1. NH2NH on Ru(0001) in the presence of preadsorbed Cp (1.9 × 10¹⁴ cm⁻²), 1.59 nm² cell: r²SCAN+rVV10//rev-vdW-DF2 (remark: the same calculation in rev-vdW-DF2 missed its lab check on clean surfaces) E_form using NH3 gas and H2 gas as references 0.38 eV
2. cubic Y2O3 [Ia-3], complex of a N-for-O substitution and interstitial H, charge 0, atom: O with 4 Y at 2.23 to 2.37 Å, 2.9 Å from the defect: r2SCAN ground-state q_Bader(O) -1.47 e, O Bader charge variation ΔQ with respect to the perfect lattice 0.00 e
3. interstitial H in a stack of amorphous SiO2 between TiN(001) electrodes with 1.7 extra O per nm², 2.0 Å from the electrode's outer plane at interface 1, 8.6×10¹³ per cm²: LAK (remark: one site in one model; not checked against measurements) formation energy at the metal gate Fermi level, chemical potential from H2 molecules -0.26 eV
4. pristine Co(0001), reaction HfI4 → HfI3* + I*, 0.84 nm² cell: optB88-vdW//r²SCAN+rVV10 (remark: not checked against measurements) reaction energy with the products still adsorbed and the surface annealed, referenced to the separated reactants -3.75 eV
5. TiI4 adsorbed on Si(100)-(2×1), with one H on each dimer atom, coverage 0.85 per nm², intact: r²SCAN+rVV10 surface deformation energy 0.00 eV, adsorbate contribution to the deformation energy 0.00 eV, interaction energy of adsorbate and substrate frozen in their adsorbed geometries -0.45 eV, E_ads,nl (nonlocal dispersion part of the adsorption energy) -0.38 eV, change in vibrational zero-point energy (ZPE) due to adsorption 0.01 eV, ω_max of the adsorbate (harmonic) 330 cm^-1
6. amorphous SiO2 with 4.1 OH per nm², reaction O-H* + Ru(PhEt)(Et-chd) → O-Ru(PhEt)(Et-chd·H)* (Ru(PhEt)(Et-chd) = (1-ethyl-1,4-cyclohexadiene)(ethylbenzene)ruthenium) at a full inhibitor layer of acetic acid (bound by AcOH + OH* → C2H3O2* + H2O; 3.4 per nm²), less one molecule per cell,, 1.45 nm² cell, gas at 10 Pa: transition-state theory on r²SCAN+rVV10 (remark: not checked against measurements; a spectator ligand has slipped on or left its metal; an unconfirmed saddle; one patch of a glass that a learned potential made; the slab has a lower form; with estimated vibrations) log10 of the back-reaction rate constant in s⁻¹ at 250 °C 6.4
7. a-Si3N4 surface bearing 4.3 NH2 groups and 4.3 NH groups per nm², reaction [C5H7O2]* + MoO2Br2 → Br* + [C5H7O2]MoO2Br at a full inhibitor layer of acetylacetone (enol) (bound by Hacac + NH2* → C5H7O2* + NH3; 3.4 per nm²), less one molecule per cell,, 1.16 nm² cell, gas at 10 Pa: transition-state theory on rev-vdW-DF2//r²SCAN+rVV10 (remark: not checked against measurements; its edge-sharing tetrahedra may be unusually reactive; one patch of a glass that a learned potential made; the slab has a lower form; with estimated vibrations) log10 of the surface reaction rate constant relative to the adsorbed state, k in s⁻¹, T = 400 °C -6.9
8. Cu2O(100) with 5.6 bridging OH/nm² (model of native copper oxide), reaction C5H7O2* + H2O → Hacac + OH* at a full inhibitor layer of acetylacetone (enol) (bound by Hacac + OH* → C5H7O2* + H2O; 2.8 per nm²), 1.43 nm² cell: rev-vdW-DF2//r²SCAN+rVV10 (remark: r2SCAN+rVV10 missed its lab check on layers' densities and losses) ΔE_r for forming the adsorbed products from the non-interacting reactants -0.41 eV, reaction energy to the fully separated products, referenced to the separated reactants 0.22 eV, desorption energy of the gaseous by-product 0.64 eV
9. OH/Al3Ta(110) (Al-terminated): optB88-vdW//rev-vdW-DF2 (remark: the same calculation in rev-vdW-DF2 missed its lab check) E_form using H2O gas and H2 gas as references -1.55 eV
10. first transition state in the aqueous cleavage of the Si-Si bond of Si(OH)3-SiH3 (a cluster model of silicon) by OH⁻, no further explicit waters, etchant at 1 mol/L, associative path; at this point: Si-O forms: B3LYP-D4/C-PCM Si–Si distance to the leaving group 2.330 angstrom, unsigned wavenumber of the imaginary mode 144 cm^-1, r(Si–O, forming) 2.455 angstrom, attack angle relative to the bond to the leaving group 81 °
11. aqueous cleavage of the Si-O bond of Si(CH=CH2)(OH)2-OSiH3 (a cluster model of a low-k film or a silane's monolayer) by HF2⁻, 3 further explicit waters, etchant at 1 mol/L, associative path: ωB97M-V/SMD//B3LYP-D4 (remark: this method missed its lab check; the change with temperature is unreliable) Δ‡G at 80 °C (greatest increase from the reactants or any preceding local minimum) 60.9 kJ/mol, lg(k/s⁻¹) per bond from Eyring theory at 80 °C and c(etchant) = 1 mol/L 3.9
12. the sublimation 1/2 Zn2(C8H18NO)2(Et)2(s) → ZnC10H23NO(g) (C8H18NO has SMILES CC(CC(C)(C)[O-])N(C)C), molecular crystal, space group P-1, 1 formula unit per primitive cell: rev-vdW-DF2 (remark: this method missed its lab check on differences between like compounds; probably too high, as the crystal has no thermal expansion or disorder) solid-to-vapor entropy change at 1 bar and 298 K 241 J/(mol K)
13. OH-covered amorphous InGaZnO4 (6.9 nm⁻²), etch step HBr(g) → Br (on 1 Ga) + H (on 1 O) (HBr splitting its H-Br bond, starting over Zn and O), 1.16 nm² cell: rev-vdW-DF2//r²SCAN+rVV10 (remark: not checked against measurements; one patch of a glass that a learned potential made; the surface is metastable, as it has a lower form) reaction energy from the separated reactants to the product -1.10 eV
14. B20 CoSi [P213], P-for-Si substitution: RPBE (remark: not checked against measurements) lowest principal value of the force dipole tensor (positive when it dilates the crystal) -2.3 eV, intermediate eigenvalue of the elastic dipole tensor (positive for lattice expansion) -0.2 eV, largest principal value of the elastic dipole tensor (positive for lattice expansion) -0.2 eV
15. amorphous InZnO_x (In/Zn = 1/3), Zn atom (bonded to 4 O; 3.82 Å from the defect) at an O vacancy (charge +2; the missing O was bonded to 1 In and 3 Zn; nearest metals In at 2.1 Å, Zn at 2.3 Å, Zn at 2.7 Å, Zn at 3.1 Å and Zn at 3.2 Å): LAK on r²SCAN geometries (remark: such values missed their lab check; a learned potential made the glass) C_Q (e²qQ/h) of ⁶⁷Zn 16.4 MHz
16. Si-N bond breaking by acid hydrolysis (H3O⁺ in water, Si3N4 cluster model Si(NH2)2(OH)-NHSiH3), 3 further explicit waters, etchant at 1 mol/L, an alternative to the lowest path found, associative path: PBE0-D3(BJ)/SMD//B3LYP-D4 (remark: this method missed its lab check; ωB97M-V's Si-N barriers are far below those from measured etch rates) Δ‡G at 25 °C (greatest increase from the reactants or any preceding local minimum) 65.7 kJ/mol
17. the reaction SiIN(CH3)2* → SiN(CH3)2* + I* on Si-terminated HfSi(210) (axes b < c < a): RPBE//rev-vdW-DF2 (remark: not checked against measurements) ΔE_rxn (species adsorbed separately) -0.28 eV
18. amorphous oxide with a metal composition of In:Ga:Zn = 4:1:1, O atom (neighbours Zn at 1.93 Å (which has 4 O), In at 2.07 Å (5 O), In at 2.16 Å (5 O); 2.56 Å from the defect) at interstitial H (charge -1; as H on metal; nearest metals In at 1.9 Å, Zn at 2.0 Å, In at 2.0 Å, Ga at 3.2 Å and In at 3.5 Å): r2SCAN (remark: not checked against measurements; a learned potential made the glass; usually not the lowest form at this charge; without the cell's charged background, about 0.2 eV higher per unit of positive charge; with the core hole its sign may differ) initial-state O 1s binding energy relative to the average for oxygen in the defect-free film -0.58 eV, O 1s binding energy shift in the initial-state approximation, relative to the same atom without the defect -0.30 eV
19. Cu [Fm-3m], free-standing 1.45 nm thick (111) film, 7 atomic layers: r2SCAN (remark: not checked against measurements) formation energy per atom relative to the parent bulk crystal at 0 K 0.152 eV/atom, (E − E_bulk)/A at 0 K (A the nominal surface area) 1.54 J/m2
20. dissociation of an isolated SnCl2(CO) molecule into SnCl(CO) and Cl⁻ upon capture of a free electron: CCSD(T)//ωB97X-D3(BJ) (remark: not checked against measurements) E_th (thermochemical, 0 K) 0.40 eV
21. a-AlN, reaction Al-N + NH3 → Al-NH2 + H-N of one molecule with one Al-N bond, at one 1.84 Å bond picked as typical, with the attacked Al bonded to 4 N, and the leaving N to 4 Al at angles of 85°, 126° and 129° to the bond: rev-vdW-DF2 on r²SCAN+rVV10 geometries (remark: barely checked against measurements; a learned potential made the glass; other bonds change too; probably about 0.2 eV too low, to judge by coupled cluster on molecules; the search is unsure in glasses with a metal; the attacked bond doesn't fully break) E_TS − E(lowest state of the molecule beside the bond) 0.70 eV
22. amorphous SiO2 with one OH group per six Si atoms (Si36O75H6 model), reaction Si-O + HF → Si-F + H-O of one molecule with one Si-O bond, at one 1.62 Å bond picked as typical, with the attacked Si bonded to 4 O, and the leaving O to 2 Si at an angle of 142° to the bond: r²SCAN+rVV10 (remark: the glass is a bond-switching model) ΔZPE of the pre-reaction complex (vs. free molecule + bare glass) 0.08 eV, ΔZPE‡ relative to the separated gas molecule and glass host 0.02 eV, zero-point contribution to the energy of reaction (referenced to the isolated molecule and pristine glass) 0.10 eV
23. pyridine adsorbate on a bare Ta(110) slab, coverage 0.81 per nm², intact: r²SCAN+rVV10 min. d(C–Ta), adsorbate C to surface Ta 2.27 angstrom, min. d(N–Ta), adsorbate N to surface Ta 2.04 angstrom, largest adsorption-induced change in C-N bond length 0.118 angstrom, largest C-C bond length change upon adsorption 0.113 angstrom, largest adsorption-induced change in C-H bond length 0.019 angstrom
24. the gas-phase dissociative electron attachment e⁻ + NClBr → NCl + Br⁻: CCSD(T)//ωB97X-D3(BJ) (remark: not checked against measurements) E_th (thermochemical, 0 K) -1.86 eV
25. O vacancy occupied by two H in amorphous In-Ga-Zn oxide with In:Ga:Zn = 10:1:1, mean over sites: r2SCAN (remark: a learned potential made the glass; not checked against measurements; in r2SCAN it would probably ionise first at some sites) lowest barrier for a single H hop between metal atoms, charge state 0 0.97 eV
26. the reaction Si2H6* → SiH3SiH2* + H* on Ni/Si-terminated NiSi(111) precovered with 2.6 Si per nm², 1.16 nm² cell: harmonic transition-state theory on RPBE//rev-vdW-DF2 (remark: the reactant is unbound in this method, so this means little) 200 °C forward rate constant, log10(k/s⁻¹) 6.5, 300 °C forward rate constant, log10(k/s⁻¹) 7.3, 400 °C forward rate constant, log10(k/s⁻¹) 7.9
27. gas-phase dissociative ionization e⁻ + Zr(iPr)Cl3 → ZrCl3⁺ + iPr + 2 e⁻: ωB97M-V//ωB97X-D3(BJ) (remark: not checked against measurements) E_th (thermochemical, 0 K) 10.54 eV
28. 8-layer stack of H-MoTe2 in AbA BcB CaC AbA BcB CaC AbA BcB stacking, sites lettered from the bottom, anions in capitals: rev-vdW-DF2 with spin-orbit coupling (remark: not checked against measurements) change in average atomic-site electrostatic potential from layer 1 to layer 2 (numbered from the bottom up) -49.5 mV, change in average atomic-site electrostatic potential from layer 2 to layer 3 (numbered from the bottom up) -59.2 mV, change in average atomic-site electrostatic potential from layer 3 to layer 4 (numbered from the bottom up) -58.9 mV, change in average atomic-site electrostatic potential from layer 4 to layer 5 (numbered from the bottom up) -58.8 mV, change in average atomic-site electrostatic potential from layer 5 to layer 6 (numbered from the bottom up) -58.8 mV, change in average atomic-site electrostatic potential from layer 6 to layer 7 (numbered from the bottom up) -58.9 mV
29. HfO2 (Pca2₁) doped with Sn at 6.25% of the cation sublattice, stress-free, one quasi-random Hf30Sn2O64 cell, single domain, axis 1 the long one and 3 along the polarization as counted from fluorite: r2SCAN (remark: not checked against measurements) 33 component of the piezoelectric stress tensor e -1.62 C/m², 31 component of the piezoelectric stress tensor e -2.50 C/m², 32 component of the piezoelectric stress tensor e -1.66 C/m², 15 component of the piezoelectric stress tensor e -0.42 C/m², 24 component of the piezoelectric stress tensor e 0.52 C/m²
30. Cl on O's site in a stack of monoclinic HfO2(010) between Mo(110) electrodes with 5.6 more O per nm², 10.1 Å from the electrode's outer plane at interface 1, in the monoclinic HfO2, at a site bonded to 3 Hf, 9.4×10¹³ per cm²: LAK (remark: one site in one model) stable charge state for E_F at the electrode Fermi level 1 e, Bader charge transfer from defect to electrode, in electrons gained by the electrode 0.37, net atomic charge of Cl from Bader analysis -0.71 e
31. ScSi [Cmcm], 0.2 at.% excess Sc: r²SCAN + dilute-defect thermodynamics (remark: this method missed its lab check on diffusion in compounds) apparent activation energy for diffusion parallel to c by the Sc vacancy mechanism at 300 °C, formation and migration energies combined 6.03 eV, apparent activation energy for diffusion parallel to c by the Si vacancy mechanism at 300 °C, formation and migration energies combined 1.14 eV, effective activation energy for diffusion along c via the Sc antisite-vacancy pair at 300 °C (formation + migration) 1.95 eV, Q_eff for c-axis diffusion via divacancies at 300 °C, E_f + E_m 4.80 eV, effective activation energy of Sc interstitial diffusion along the c axis at 300 °C (formation + migration) 4.97 eV, effective activation energy of Si interstitial diffusion along the c axis at 300 °C (formation + migration) 6.31 eV
32. gaseous Fe(acac)⁻, quintet, anion of: (acetylacetonato)iron: r²SCAN-D4//ωB97X-D3(BJ) (remark: the triplet is spin-contaminated, so the true gap may differ much) triplet energy relative to the quintet (without ZPE) 0.03 eV